Relaxed structures from a DFT study of interstitial O near the interface of amorphous Al2O3 on amorphous SiO2

They can include metastable forms and reference structures, such as a clean host or a free molecule. Learned potentials proposed many of the starting structures, and made any amorphous part.

A periodic cell (Al52O149Si35, charge +1, net moment 1 μB), relaxed in r2SCAN:
236
Lattice="11 0 0 0 11 0 0 0 24.3453" pbc="T T T"
Al 5.49 1.04 0.127
O 0.857 2.052 0.14
Al 2.513 2.594 0.116
O 3.828 9.036 0.202
O 2.96 6.119 0.349
Si 7.005 7.53 0.281
O 4.235 2.249 0.428
Si 8.771 5.276 0.408
Al 5.909 4.902 0.623
O 2.245 10.869 0.696
Al 10.449 2.947 0.765
Al 0.436 0.473 0.93
O 7.553 4.419 1.123
O 9.699 1.402 1.224
O 5.953 6.622 1.19
Al 9.806 7.804 1.225
O 8.046 8.396 1.226
O 1.762 8.286 1.528
Al 3.689 10.248 1.587
O 5.134 0.255 1.721
O 2.541 3.406 1.7
O 9.406 6.116 1.666
Al 2.301 6.61 1.889
O 5.34 4.194 2.1
Al 4.158 2.954 2.163
O 10.831 3.587 2.359
Al 8.532 1.29 2.562
O 10.473 8.547 2.61
O 0.477 10.925 2.631
O 1.132 5.596 2.715
Al 7.396 9.138 2.85
O 7.503 10.881 2.766
Al 10.266 5.21 2.946
Al 5.349 6.866 2.95
Al 1.181 9.289 2.915
O 7.083 2.323 2.995
Al 7.075 4.181 3.007
O 5.784 8.531 2.951
Al 1.484 3.739 3.093
O 3.574 6.629 3.2
O 3.004 9.966 3.172
Al 5.926 0.908 3.258
O 4.406 2.026 3.629
O 8.705 4.462 3.67
O 1.6 2.078 3.908
O 6.3 5.676 3.916
Al 0.266 0.971 4.04
O 9.535 1.421 4.008
O 8.364 8.397 4.09
O 2.731 4.163 4.32
O 10.206 6.27 4.33
Al 10.17 8.005 4.351
O 0.957 8.571 4.516
Al 3.839 10.338 4.681
O 5.537 10.866 4.664
Al 3.009 5.826 4.779
Al 3.108 2.408 4.963
Al 9.118 5.21 5.345
Al 9.341 2.37 5.495
O 10.83 3.274 5.465
O 0.217 10.932 5.509
O 2.959 0.586 5.589
O 3.541 8.848 5.605
O 4.383 5.745 5.809
Al 6.198 5.977 5.761
Al 7.865 8.237 5.809
O 7.981 6.412 5.984
Al 1.857 8.363 5.98
O 8.332 3.687 6.057
O 1.972 6.622 6.132
O 7.957 10.058 6.105
Al 6.491 0.061 6.221
O 6.083 7.764 6.161
O 9.819 8.361 6.189
O 6.553 1.715 6.545
Al 9.673 10.425 6.488
Al 1.59 0.182 6.617
O 3.481 3.032 6.639
O 10.276 5.49 6.73
O 9.437 1.227 6.805
Al 4.707 8.566 6.891
O 6.075 4.638 7.019
Al 10.961 3.939 7.055
Al 7.074 3.206 7.164
Al 4.317 4.585 7.264
O 5.58 10.037 7.26
O 1.679 9.538 7.358
Al 9.8 6.918 7.638
O 1.253 1.487 7.721
O 1.53 4.264 7.694
Al 1.827 5.973 7.864
O 10.13 10.474 8.22
Al 2.509 2.839 8.253
O 3.536 5.895 8.341
Al 10.494 1.322 8.373
O 10.105 3.122 8.396
O 0.445 6.991 8.468
O 8.743 8.132 8.529
O 3.981 8.769 8.523
O 8.693 5.706 8.757
O 4.239 3.606 8.943
O 7.329 3.312 8.96
Al 2.415 9.403 9.026
Al 5.705 9.629 9.004
Al 8.932 9.716 9.262
O 7.321 10.407 9.323
Al 8.954 4.057 9.366
Al 7.722 7.011 9.423
O 6.203 7.938 9.636
O 5.055 0.141 9.714
Al 5.796 3.652 9.845
O 1.909 2.756 9.938
O 2.421 10.884 9.962
Al 3.697 5.371 10.145
O 10.829 1.046 10.201
O 1.744 5.482 10.166
Al 0.663 6.905 10.252
O 1.879 8.235 10.32
O 5.588 5.299 10.398
Al 6.668 0.661 10.522
Al 1.581 1.264 10.818
O 8.291 1.254 10.924
O 9.771 4.175 10.905
O 9.504 9.889 10.876
O 5.905 2.411 11.116
O 3.987 6.897 11.133
Al 4.025 10.849 11.104
Si 9.643 0.439 11.233
O 7.759 6.752 11.155
Al 5.843 6.981 11.243
O 10.294 7.275 11.184
Al 1.5 3.978 11.272
Si 2.917 8.012 11.638
O 3.312 4.169 11.677
O 3.672 9.356 11.888
O 5.819 10.91 11.944
O 3.101 1.029 12.037
O 0.938 2.391 12.199
O 7.587 3.985 12.249
Si 9.037 7.093 12.16
Si 9.166 4.309 12.406
Si 6.433 2.959 12.613
O 0.899 4.987 12.597
O 10.172 0.656 12.746
O 1.988 7.404 12.791
O 5.995 7.757 12.819
O 9.251 5.772 13.063
O 8.563 8.266 13.16
Si 10.789 2.043 13.331
O 5.303 3.864 13.337
Si 3.7 4.031 13.274
O 9.736 3.23 13.434
Si 6.082 0.237 13.51
O 6.853 1.682 13.519
Si 1.653 5.997 13.57
Si 3.229 1.119 13.674
Si 7.068 8.403 13.827
O 3.095 2.699 14.002
O 3.084 5.322 14.036
O 4.633 0.508 14.177
O 6.856 10.003 14.163
O 2.093 0.191 14.344
O 0.719 6.393 14.805
O 0.195 1.792 14.87
O 7.053 7.685 15.282
Si 1.065 0.604 15.525
O 0.167 10.382 16.04
Si 0.048 6.46 16.247
O 9.842 5.396 16.468
O 10.457 7.942 16.52
O 1.937 1.171 16.748
Si 6.89 7.755 16.88
Si 10.73 9.365 17.217
O 1.183 6.123 17.336
O 5.447 7.131 17.283
O 7.086 9.334 17.346
O 8.17 1.116 17.607
O 7.863 6.677 17.603
O 1.657 3.554 17.748
Si 8.899 5.462 17.787
O 3.143 8.03 17.808
O 8.282 3.944 17.99
O 9.465 9.913 18.038
Si 1.912 2.013 18.102
Si 7.979 10.512 18.075
Si 1.895 5.057 18.29
O 3.472 5.46 18.302
Si 4.223 6.912 18.276
O 0.847 9.217 18.364
Si 8.104 2.445 18.601
O 3.331 1.885 18.881
Si 2.323 8.922 18.857
O 0.814 1.313 19.114
O 9.802 5.966 19.054
O 3.131 10.291 19.052
O 6.649 2.259 19.318
O 7.331 10.693 19.565
O 9.191 2.288 19.836
O 1.177 5.096 19.759
O 4.66 7.192 19.836
Si 3.485 0.614 19.874
Si 6.483 0.915 20.222
Si 10.727 5.579 20.319
O 2.292 8.118 20.277
O 4.958 0.502 20.421
Si 0.876 1.149 20.736
Si 3.628 7.589 21.023
O 2.419 0.795 21.112
O 9.789 4.527 21.12
Si 9.8 2.943 21.196
O 10.905 0.069 21.434
O 0.376 2.553 21.357
O 0.074 6.63 21.474
O 6.955 1.236 21.706
O 4.28 8.759 21.924
O 3.348 6.295 21.975
O 9.964 8.812 22.134
O 9.044 2.444 22.54
O 2.909 3.008 22.564
Si 0.061 7.718 22.632
Si 10.169 10.305 22.652
Si 7.952 1.318 22.936
O 1.538 8.338 22.879
O 8.754 10.923 23.088
O 2.496 4.104 23.292
Si 4.878 9.306 23.297
O 5.12 10.867 23.29
Si 3.555 5.54 23.35
O 5.012 4.907 23.515
O 6.238 8.463 23.609
O 7.889 6.362 23.881
O 10.531 7.29 24.102
O 0.057 10.226 24.064
O 9.853 4.285 24.187
O 7.092 1.654 24.261
Al 1.912 9.211 24.303

A periodic cell (Al52O149Si35, charge +1, net moment 1 μB), relaxed in r2SCAN:
236
Lattice="11 0 0 0 11 0 0 0 24.3453" pbc="T T T"
Al 2.454 2.866 0.015
Al 5.576 1.06 0.116
O 0.927 2.01 0.152
Si 7.017 7.431 0.235
O 3.966 8.983 0.254
Si 8.731 5.198 0.42
O 3.068 6.109 0.42
O 2.185 10.642 0.641
Al 10.472 2.874 0.708
Al 5.752 4.724 0.674
Al 0.471 0.387 0.831
O 4.995 2.891 0.94
O 9.722 1.37 1.225
O 7.482 4.378 1.153
O 5.985 6.555 1.173
Al 9.799 7.774 1.187
O 8.033 8.332 1.212
O 9.432 6.059 1.649
O 1.813 8.168 1.582
Al 3.686 10.272 1.552
O 5.061 0.344 1.7
O 2.63 3.311 1.728
Al 2.369 6.522 1.921
O 10.895 3.575 2.287
Al 8.522 1.261 2.503
O 5.377 4.531 2.49
O 10.493 8.509 2.581
O 0.527 10.904 2.594
Al 4.107 3.333 2.67
O 7.466 10.869 2.718
Al 7.402 9.116 2.801
Al 10.329 5.181 2.919
O 1.24 5.519 2.866
Al 5.388 6.804 2.878
Al 1.201 9.249 2.877
O 7.092 2.316 3.001
Al 7.185 4.144 2.993
O 5.819 8.465 3.009
Al 1.496 3.654 3.066
Al 5.898 0.917 3.228
O 3.627 6.609 3.241
O 3.03 9.948 3.155
O 8.789 4.394 3.637
O 4.46 2.013 3.765
Al 0.255 0.905 3.995
O 9.543 1.419 3.972
O 6.468 5.751 4.027
O 1.54 2.103 4.065
O 2.991 4.058 4.13
O 8.396 8.451 4.079
O 10.226 6.261 4.297
Al 10.177 7.995 4.324
O 0.959 8.571 4.518
O 5.546 10.838 4.647
Al 3.016 5.769 4.737
Al 3.866 10.263 4.667
Al 3.136 2.282 5.03
Al 9.213 5.138 5.305
Al 9.316 2.436 5.404
O 10.687 3.541 5.404
O 0.188 10.91 5.497
O 2.962 0.498 5.605
O 3.577 8.782 5.618
O 4.39 5.656 5.78
O 7.947 6.359 5.753
Al 7.872 8.257 5.78
Al 6.17 5.956 5.864
O 8.246 3.691 6.008
Al 1.88 8.314 5.963
O 1.983 6.562 6.118
O 7.944 10.084 6.099
Al 6.46 0.069 6.211
O 9.767 8.305 6.207
O 6.134 7.713 6.338
Al 9.635 10.519 6.462
Al 1.56 0.139 6.614
O 6.497 1.709 6.597
O 3.438 3.025 6.645
O 9.463 1.319 6.74
O 10.197 5.572 6.778
Al 4.713 8.556 6.945
Al 10.91 4.02 7.066
O 6.069 4.644 7.105
Al 7.065 3.193 7.182
Al 4.304 4.557 7.289
O 1.671 9.498 7.35
O 5.569 10.042 7.264
O 1.232 1.49 7.683
O 1.501 4.274 7.673
Al 9.842 7.019 7.684
Al 1.839 5.972 7.913
O 10.088 10.544 8.188
Al 2.47 2.836 8.251
O 3.558 5.904 8.332
Al 10.483 1.376 8.359
O 10.075 3.172 8.387
O 0.47 7.027 8.489
O 8.757 8.178 8.576
O 3.974 8.788 8.556
O 8.634 5.75 8.752
O 4.223 3.6 8.944
O 7.326 3.312 8.977
Al 2.401 9.412 9.037
Al 5.699 9.67 9.021
Al 8.919 9.778 9.265
O 7.31 10.461 9.321
Al 8.922 4.106 9.373
Al 7.713 7.064 9.454
O 5.041 0.184 9.713
O 6.199 7.99 9.675
Al 5.785 3.672 9.847
O 1.878 2.774 9.927
O 2.398 10.906 9.949
O 1.751 5.502 10.119
O 10.812 1.089 10.186
Al 3.703 5.396 10.161
Al 0.665 6.924 10.29
O 1.875 8.255 10.341
O 5.579 5.321 10.399
Al 6.655 0.707 10.532
Al 1.565 1.285 10.824
O 8.281 1.288 10.939
O 9.755 4.219 10.9
O 9.511 9.931 10.868
O 5.892 2.44 11.123
Al 4.019 10.882 11.104
Si 9.638 0.48 11.236
O 7.746 6.775 11.179
O 3.983 6.918 11.15
O 10.275 7.302 11.188
Al 1.492 4.002 11.265
Al 5.839 7.01 11.277
O 3.3 4.191 11.666
Si 2.919 8.042 11.656
O 3.68 9.384 11.882
O 5.809 10.941 11.943
O 3.078 1.051 12.027
O 0.93 2.43 12.196
Si 9.026 7.121 12.183
O 7.58 4.008 12.252
Si 9.158 4.336 12.41
O 0.891 5.056 12.549
Si 6.421 2.989 12.622
O 10.184 0.686 12.74
O 1.984 7.445 12.806
O 5.989 7.768 12.859
O 9.245 5.795 13.074
O 8.551 8.292 13.182
Si 10.793 2.07 13.343
O 5.289 3.902 13.329
Si 3.686 4.053 13.271
O 9.737 3.256 13.428
Si 6.065 0.262 13.515
O 6.831 1.711 13.526
Si 1.635 6.031 13.572
Si 3.205 1.134 13.671
Si 7.06 8.426 13.869
O 3.084 2.718 13.988
O 3.061 5.341 14.024
O 4.609 0.523 14.166
O 6.844 10.033 14.166
O 2.061 0.207 14.321
O 0.697 6.411 14.799
O 0.196 1.817 14.877
O 7.055 7.739 15.333
Si 1.062 0.622 15.538
O 0.156 10.416 16.067
Si 0.067 6.479 16.269
O 9.855 5.426 16.482
O 10.496 7.967 16.545
O 1.982 1.183 16.722
Si 6.907 7.788 16.943
O 1.222 6.108 17.318
O 5.475 7.145 17.343
Si 10.75 9.389 17.256
O 7.099 9.362 17.423
O 8.198 1.127 17.611
O 7.901 6.711 17.632
O 1.696 3.545 17.732
Si 8.923 5.48 17.814
O 3.156 8.011 17.836
O 8.3 3.963 17.978
Si 1.949 2.005 18.097
O 9.484 9.921 18.086
Si 8.006 10.544 18.139
Si 1.926 5.045 18.29
O 3.503 5.447 18.307
Si 4.24 6.906 18.326
O 0.886 9.246 18.377
Si 8.11 2.467 18.592
O 3.362 1.872 18.879
Si 2.354 8.923 18.884
O 3.185 10.283 19.046
O 0.844 1.287 19.08
O 9.829 5.955 19.083
O 6.628 2.297 19.253
O 7.378 10.781 19.633
O 1.197 5.075 19.745
O 9.177 2.298 19.837
Si 3.508 0.605 19.883
O 4.655 7.176 19.888
Si 6.478 1.006 20.233
Si 10.762 5.549 20.345
O 2.303 8.132 20.304
O 4.981 0.508 20.436
Si 0.89 1.111 20.708
O 2.43 0.771 21.105
O 9.818 4.498 21.143
Si 3.617 7.572 21.082
Si 9.842 2.911 21.193
O 0.412 2.523 21.312
O 10.888 0.031 21.357
O 0.131 6.592 21.494
O 6.88 1.5 21.701
O 4.264 8.788 21.947
O 3.316 6.333 22.053
O 9.972 8.756 22.066
O 9.15 2.34 22.547
Si 10.081 10.277 22.546
Si 0.078 7.711 22.62
O 8.578 10.817 22.762
Si 7.952 1.295 22.863
O 1.539 8.361 22.876
O 2.461 4.121 23.226
Si 3.454 5.383 23.347
Si 4.974 9.26 23.289
O 5.278 10.803 23.339
O 5.012 4.949 23.509
O 6.299 8.358 23.53
O 7.95 6.304 23.863
O 10.801 10.293 24.009
O 10.577 7.285 24.1
O 4.181 2.2 24.23
O 9.792 4.199 24.195
O 7.218 1.565 24.277
Al 2.134 8.948 24.337

A periodic cell (Al52O149Si35), relaxed in r2SCAN:
236
Lattice="11 0 0 0 11 0 0 0 24.3453" pbc="T T T"
O 3.311 1.19 0.082
Al 2.455 2.761 0.123
Al 5.28 1.082 0.198
O 0.84 2.101 0.24
Si 7.033 7.39 0.225
O 2.901 6.29 0.252
O 4.098 8.832 0.306
O 2.508 0.017 0.468
Si 8.746 5.187 0.464
Al 5.801 4.437 0.643
Al 0.723 0.4 0.723
O 4.971 2.804 0.772
Al 10.385 2.875 0.824
O 9.513 1.455 1.226
O 7.522 4.342 1.207
O 6.034 6.539 1.174
Al 9.777 7.78 1.217
O 8.02 8.344 1.209
O 1.898 8.107 1.607
O 9.413 6.071 1.696
O 5.139 0.201 1.8
O 2.634 3.495 1.759
Al 4.358 9.627 1.935
Al 2.34 6.414 1.99
Al 4.237 3.168 2.374
O 10.85 3.566 2.394
O 5.309 4.566 2.421
O 0.641 10.89 2.467
Al 8.457 1.3 2.559
O 10.498 8.548 2.576
O 5.635 8.533 2.733
Al 7.353 9.125 2.771
Al 1.265 9.234 2.844
O 7.465 10.87 2.837
O 1.143 5.538 2.857
Al 5.402 6.593 2.852
Al 10.281 5.181 2.988
O 7.046 2.361 3.094
Al 1.48 3.67 3.139
Al 7.125 4.231 3.093
O 3.62 6.547 3.241
O 3.099 9.835 3.165
Al 5.888 0.94 3.282
O 4.432 2.075 3.725
O 8.761 4.411 3.741
Al 0.281 0.894 3.896
O 1.606 2.028 3.932
O 9.562 1.396 3.963
O 6.502 5.809 4.054
O 8.278 8.383 4.05
O 10.159 6.313 4.332
Al 10.159 8.046 4.302
O 2.76 4.118 4.358
O 0.978 8.566 4.476
Al 3.802 10.33 4.707
O 5.498 10.849 4.677
Al 3.026 5.788 4.822
Al 3.111 2.381 5.006
Al 9.379 2.425 5.401
O 10.847 3.363 5.419
Al 9.132 5.244 5.378
O 0.219 10.921 5.432
O 2.949 0.574 5.615
O 3.526 8.837 5.635
O 4.417 5.724 5.833
Al 6.239 6.019 5.845
Al 7.874 8.289 5.8
Al 1.832 8.353 5.964
O 8.351 3.704 6.086
O 8.061 6.481 6.146
O 1.976 6.611 6.138
O 9.811 8.462 6.118
O 7.929 10.104 6.092
Al 6.456 0.084 6.224
O 6.094 7.795 6.191
Al 9.662 10.464 6.417
Al 1.543 0.179 6.589
O 6.515 1.73 6.589
O 9.472 1.277 6.728
O 3.489 3.019 6.681
O 10.308 5.503 6.744
Al 4.697 8.578 6.907
Al 10.963 3.939 7.042
O 6.1 4.662 7.088
Al 7.093 3.21 7.181
Al 4.327 4.583 7.294
O 1.647 9.538 7.349
O 5.556 10.057 7.274
Al 9.724 6.894 7.624
O 1.234 1.489 7.702
O 1.524 4.26 7.701
Al 1.797 5.974 7.871
O 10.086 10.512 8.169
Al 10.473 1.339 8.335
Al 2.495 2.836 8.259
O 10.099 3.134 8.392
O 3.513 5.899 8.352
O 0.405 7.001 8.464
O 8.715 8.146 8.508
O 3.963 8.779 8.537
O 8.688 5.717 8.793
O 7.339 3.311 8.985
O 4.234 3.627 8.976
Al 2.387 9.407 9.017
Al 5.681 9.644 9.013
Al 8.907 9.74 9.218
O 7.296 10.425 9.322
Al 8.959 4.063 9.377
Al 7.711 7.032 9.439
O 5.027 0.15 9.728
O 6.188 7.954 9.652
O 1.894 2.756 9.942
Al 5.802 3.669 9.856
O 2.394 10.883 9.966
Al 3.681 5.365 10.15
O 10.804 1.054 10.178
O 1.712 5.487 10.173
Al 0.63 6.913 10.242
O 1.855 8.237 10.318
O 5.581 5.313 10.415
Al 6.643 0.67 10.53
Al 1.552 1.265 10.816
O 9.495 9.888 10.831
O 8.269 1.249 10.937
O 9.773 4.172 10.917
O 5.888 2.419 11.122
O 3.966 6.897 11.139
Al 3.995 10.848 11.113
Si 9.627 0.434 11.211
O 7.743 6.767 11.169
O 10.279 7.276 11.204
Al 1.473 3.984 11.279
Al 5.823 6.992 11.255
Si 2.888 8.008 11.638
O 3.289 4.175 11.68
O 3.646 9.351 11.893
O 3.07 1.022 12.048
O 5.794 10.916 11.952
O 0.911 2.386 12.197
O 7.573 3.989 12.244
Si 9.02 7.094 12.178
Si 9.154 4.303 12.413
Si 6.415 2.968 12.616
O 0.88 4.975 12.621
O 10.164 0.635 12.724
O 1.96 7.399 12.793
O 5.979 7.764 12.834
O 9.232 5.767 13.073
O 8.546 8.264 13.181
Si 10.764 2.022 13.328
O 5.285 3.875 13.336
Si 3.68 4.039 13.277
O 9.706 3.208 13.431
Si 6.062 0.247 13.516
O 6.832 1.693 13.524
Si 1.628 5.997 13.587
Si 3.205 1.122 13.686
Si 7.05 8.411 13.847
O 3.076 2.705 14.001
O 3.069 5.332 14.041
O 4.614 0.515 14.183
O 6.845 10.016 14.163
O 2.077 0.199 14.371
O 0.702 6.392 14.827
O 0.154 1.766 14.866
O 7.022 7.713 15.308
Si 1.051 0.618 15.559
O 0.185 10.391 16.106
Si 0.023 6.487 16.271
O 9.833 5.411 16.504
O 10.407 7.968 16.495
O 1.919 1.242 16.748
Si 6.871 7.785 16.912
O 5.432 7.153 17.314
Si 10.699 9.359 17.256
O 1.163 6.197 17.369
O 7.062 9.363 17.378
O 8.158 1.138 17.617
O 7.854 6.706 17.613
O 1.67 3.628 17.714
Si 8.878 5.48 17.821
O 3.162 8.106 17.862
O 8.238 3.97 17.99
Si 1.894 2.09 18.105
O 9.436 9.929 18.06
Si 7.956 10.547 18.114
Si 1.861 5.112 18.322
O 3.436 5.524 18.35
Si 4.214 6.961 18.326
O 0.783 9.118 18.411
Si 8.044 2.472 18.611
O 3.312 1.928 18.874
Si 2.274 8.929 18.919
O 0.771 1.441 19.108
O 9.765 5.981 19.092
O 2.955 10.361 19.095
O 6.551 2.272 19.241
O 7.303 10.749 19.596
O 1.115 5.092 19.769
Si 3.407 0.669 19.897
O 9.087 2.329 19.871
O 4.676 7.211 19.881
Si 6.4 0.967 20.212
O 2.298 8.097 20.317
O 4.896 0.455 20.369
Si 10.678 5.58 20.375
Si 0.811 1.225 20.736
O 2.363 0.927 21.124
Si 3.619 7.534 21.075
O 9.702 4.549 21.155
O 10.835 0.08 21.299
Si 9.692 2.959 21.256
O 0.267 2.582 21.405
O 0.059 6.626 21.518
O 6.79 1.419 21.678
O 3.313 6.234 21.986
O 4.232 8.688 22.033
O 10.002 8.827 22.102
O 8.924 2.436 22.573
Si 10.086 10.364 22.558
Si 0.068 7.752 22.655
O 8.577 10.872 22.792
Si 7.808 1.288 22.913
O 1.573 8.304 22.91
O 2.659 3.982 23.293
Si 3.51 5.324 23.304
Si 5.042 9.239 23.295
O 5.286 10.771 23.362
O 6.368 8.323 23.476
O 5.066 5.072 23.573
O 7.999 6.282 23.87
O 10.87 10.42 23.965
O 10.584 7.322 24.137
O 9.843 4.227 24.24
O 6.997 1.523 24.265
Al 2.506 8.075 24.292

A periodic cell (Al52O149Si35, charge +1, net moment 1 μB), relaxed in HSE06:
236
Lattice="11 0 0 0 11 0 0 0 24.3453" pbc="T T T"
Al 5.423 0.992 0.077
Al 2.511 2.785 0.076
O 0.946 2.018 0.243
O 2.864 6.119 0.288
Si 7.026 7.448 0.308
O 3.837 8.925 0.263
O 4.177 2.209 0.374
Si 8.892 5.21 0.41
Al 6.149 4.823 0.604
Al 10.513 2.89 0.832
O 2.275 10.755 0.752
Al 0.544 0.443 1.019
O 7.733 4.336 1.206
O 6.001 6.519 1.213
Al 9.847 7.787 1.212
O 8.072 8.314 1.226
O 9.761 1.377 1.323
O 9.536 6.075 1.639
O 1.723 8.205 1.551
Al 3.727 10.178 1.605
O 5.142 0.242 1.706
O 2.624 3.521 1.702
Al 2.323 6.554 1.896
O 5.463 4.066 1.995
Al 4.2 2.905 2.109
O 10.894 3.588 2.389
Al 8.581 1.222 2.624
O 10.471 8.543 2.612
O 7.519 10.827 2.749
O 0.531 10.904 2.711
O 1.178 5.586 2.797
Al 7.417 9.087 2.849
Al 5.386 6.791 2.947
O 5.818 8.456 2.917
Al 1.204 9.257 2.934
O 7.14 2.26 3.037
Al 7.146 4.104 3.029
Al 10.317 5.19 2.983
Al 1.552 3.733 3.102
Al 5.947 0.874 3.245
O 3.617 6.565 3.177
O 3.046 9.886 3.186
O 4.438 2.011 3.602
O 8.761 4.429 3.701
O 1.659 2.061 3.871
O 6.315 5.585 3.912
Al 0.307 0.986 4.101
O 9.555 1.357 4.072
O 8.374 8.361 4.097
O 10.209 6.26 4.344
O 2.761 4.136 4.36
Al 10.181 7.99 4.354
O 0.964 8.547 4.531
Al 3.857 10.307 4.689
O 5.554 10.833 4.652
Al 3.027 5.803 4.777
Al 3.143 2.386 4.955
Al 9.126 5.188 5.354
O 10.893 3.121 5.516
O 2.972 0.56 5.58
Al 9.359 2.308 5.551
O 3.56 8.821 5.617
O 0.241 10.915 5.551
O 4.402 5.729 5.807
Al 6.21 5.94 5.757
Al 7.887 8.205 5.816
O 7.991 6.378 5.995
Al 1.876 8.34 5.988
O 8.376 3.653 6.079
O 1.995 6.599 6.127
O 6.102 7.732 6.147
O 7.982 10.022 6.107
Al 6.521 0.026 6.208
O 9.832 8.325 6.191
O 6.595 1.68 6.512
Al 9.697 10.387 6.513
Al 1.62 0.156 6.636
O 3.508 2.989 6.644
O 10.309 5.433 6.713
O 9.429 1.172 6.861
Al 4.736 8.536 6.891
O 6.084 4.588 6.993
Al 10.987 3.879 7.061
Al 7.09 3.169 7.152
Al 4.327 4.549 7.252
O 5.609 10.009 7.253
O 1.714 9.511 7.367
Al 9.825 6.865 7.628
O 1.285 1.448 7.75
O 1.553 4.224 7.691
Al 1.843 5.932 7.85
O 10.164 10.425 8.239
Al 2.531 2.808 8.26
O 3.549 5.857 8.325
Al 10.52 1.278 8.389
O 10.129 3.08 8.407
O 0.463 6.941 8.455
O 8.78 8.093 8.523
O 4.013 8.751 8.52
O 8.715 5.668 8.728
O 7.338 3.283 8.946
O 4.252 3.578 8.942
Al 2.451 9.384 9.031
Al 5.728 9.597 8.998
Al 8.966 4.022 9.348
Al 8.958 9.673 9.274
O 7.342 10.356 9.341
Al 7.751 6.973 9.394
O 6.228 7.888 9.582
O 5.079 0.104 9.718
Al 5.811 3.621 9.837
O 1.94 2.723 9.949
O 2.449 10.863 9.969
Al 3.71 5.332 10.123
O 10.849 1.009 10.211
O 1.765 5.446 10.157
Al 0.684 6.868 10.239
O 1.896 8.203 10.297
O 5.6 5.268 10.371
Al 6.685 0.62 10.528
Al 1.598 1.235 10.828
O 8.306 1.21 10.924
O 9.756 4.148 10.892
O 9.527 9.857 10.883
O 5.923 2.39 11.114
O 7.775 6.713 11.121
O 4.001 6.864 11.092
Al 4.039 10.826 11.109
Si 9.66 0.404 11.237
Al 5.853 6.95 11.178
O 10.309 7.24 11.159
Al 1.531 3.951 11.274
Si 2.939 7.975 11.608
O 3.333 4.15 11.68
O 3.69 9.316 11.857
O 5.811 10.907 11.948
O 3.093 0.97 12.073
Si 9.048 7.058 12.128
O 0.953 2.368 12.197
O 7.588 3.967 12.255
Si 9.166 4.283 12.391
Si 6.438 2.942 12.611
O 0.913 4.96 12.585
O 10.19 0.633 12.745
O 5.994 7.777 12.714
O 2.01 7.37 12.759
O 9.261 5.747 13.039
O 8.561 8.229 13.121
Si 10.799 2.024 13.32
O 5.313 3.849 13.337
Si 3.712 4.02 13.277
O 9.742 3.205 13.414
Si 6.094 0.225 13.509
O 6.86 1.668 13.519
Si 1.655 5.98 13.551
Si 3.252 1.101 13.704
Si 7.055 8.383 13.745
O 3.122 2.684 14.003
O 3.077 5.303 14.037
O 6.879 9.978 14.118
O 4.659 0.49 14.196
O 2.143 0.209 14.451
O 0.697 6.415 14.755
O 0.199 1.788 14.859
O 6.952 7.611 15.164
Si 1.061 0.635 15.573
O 0.189 10.383 16.044
Si 10.992 6.496 16.18
O 9.8 5.412 16.384
O 10.395 7.973 16.466
O 1.817 1.238 16.848
Si 6.831 7.766 16.753
O 7.108 9.351 17.102
Si 10.697 9.373 17.199
O 1.132 6.212 17.275
O 5.378 7.262 17.253
O 8.092 1.149 17.531
O 7.767 6.662 17.475
Si 8.812 5.462 17.671
O 1.702 3.671 17.758
O 8.158 3.959 17.88
O 3.188 8.309 17.92
Si 7.919 10.521 17.911
O 9.42 9.967 17.967
Si 1.914 2.137 18.157
Si 1.856 5.192 18.261
O 3.408 5.653 18.269
Si 4.188 7.084 18.286
O 0.77 9.197 18.384
Si 8.055 2.466 18.536
O 3.377 1.951 18.833
O 9.701 5.99 18.93
Si 2.231 9.044 18.982
O 0.852 1.576 19.276
O 7.141 10.588 19.329
O 6.693 2.213 19.407
O 2.826 10.467 19.399
O 9.226 2.413 19.684
O 1.105 5.257 19.711
O 4.643 7.227 19.86
Si 3.442 0.822 19.99
Si 6.475 0.789 20.17
Si 10.632 5.722 20.214
O 2.245 8.105 20.312
O 4.925 0.563 20.454
Si 0.92 1.366 20.889
Si 3.572 7.544 21.032
Si 9.606 3.087 21.113
O 9.765 4.66 21.051
O 2.511 1.327 21.244
O 10.852 6.878 21.297
O 0.3 0.018 21.532
O 7.123 0.703 21.623
O 0.056 2.531 21.581
O 3.239 6.207 21.906
O 4.231 8.635 22.007
O 8.471 2.812 22.232
O 9.874 9.034 22.217
Si 10.908 7.821 22.577
Si 10.348 10.474 22.716
Si 7.907 1.413 22.806
O 1.422 8.297 22.916
O 9.17 0.466 23.12
O 2.515 3.943 23.142
O 5.698 4.129 23.125
Si 3.092 5.398 23.253
Si 4.866 9.194 23.349
O 5.074 10.754 23.311
O 4.888 5.064 23.615
O 6.247 8.366 23.634
O 7.822 6.186 23.923
O 10.335 7.256 23.988
O 6.982 1.653 24.1
O 9.922 4.174 24.166
O 0.106 10.195 24.17
Al 1.896 9.137 24.342
